[DFT-r2SCAN] a-InGaZnO (In:Ga:Zn = 3:1:2), Ga atom (bonded to 5 O; 3.19 Å from the defect) at interstitial H (charge -1; as H on metal; nearest metals In at 1.7 Å, Ga at 1.9 Å, Zn at 2.9 Å, Ga at 3.0 Å and Ga at 3.2 Å) (remark: such values missed their lab check; a learned potential made the glass; usually not the lowest form at this charge): ⁷¹Ga quadrupole coupling C_Q (eQV_zz/h) = -17.5 MHz, asymmetry parameter of the nuclear quadrupole interaction = 0.43
[RPA+rSE@PBEsol//r2SCAN+rVV10] TiCl₄ adsorbed on a freestanding MoS₂ monolayer with one S vacancy per 16 top-layer S sites, associative (non-dissociative) adsorption at 0.72 nm⁻² (remark: not checked against measurements): binding energy to the surface (negative if bound) = -0.50 eV
[ωB97M-V//ωB97X-D3(BJ)] gaseous BCl2(PH3), name: dichloro(phosphine)boron: rms radius of the added electron's orbital at the anion equilibrium geometry = 1.9 Å
[DFT-r2SCAN] bcc Mo(110) under a thin melt-quenched TiN layer, layer of 45 atoms per nm², mean of 2 samples, 112 Å² surface cell (remark: a learned potential made the layer): mean Mo-N bond length between added atoms and substrate = 2.13 Å, mean Mo-Ti bond length between added atoms and substrate = 3.00 Å